We ran DFT (r2SCAN) on Ti8Nb2Os [C2/m, #12] (remark: the magnetic order is undecided) and found that its largest atomic magnetic moment is 0.32 Bohr magnetons, its magnetization is 0.00 T, its absolute value of the spin polarization at EF is 0.00 % and its lowest energy among non-FM spin configurations, referenced to FM is -1 meV per magnetic atom.
When TaMoB2 [Amm2] is calculated with DFT (r2SCAN), the B0 is 312 GPa.
When Sr8Y3Cu8CrNb4O32 [P1, #1] is calculated with r²SCAN+U, the formation energy per atom is -2.60 eV atom⁻¹.
We ran DFT (r2SCAN) on ScNiC2 [P4/nmm, #129] and found that its elongation of the equilibrium crystal habit is 1.27, its flatness of the equilibrium crystal shape is 1, its mean specific surface energy of the Wulff polyhedron is 1.42 J/m^2 and its nanoparticle formation energy (size 5 nm) is -0.245 eV atom⁻¹.
When Cu on Zn's site in CdZnSi2As4 [I-4] is calculated with r²SCAN, against HSE06's band edges, the acceptor level position above Ev is 0.40 eV and the depth of the deepest CTL from the closest band edge is 0.40 eV.
We ran DFT (r2SCAN) on Ag4CuIr3(SO4)8 [P-1, #2] and found that its G is 24 GPa and its Young modulus is 63 GPa.
We ran DFT (r2SCAN) on the (22-1) surface of BiScO4 [C2/c] and found that its IP is 6.26 eV.
When the (111) surface of La2InTe [Cmcm] is calculated with r²SCAN+rVV10, the surface energy σ is 0.79 J/m^2.